Compound; Symmetry; Theory; net magnetic moment μ [μB per atom]
ordered MoGe0.75Si1.25; #129; r2SCAN; 0.00
Ni3B; #82; r2SCAN; 0.00